- MoCl5 on the bare copper (111) surface, molecularly adsorbed at 1.14 per nm²: vdW-DF2 shortest bond from adsorbate Mo to surface Cu 2.81 Å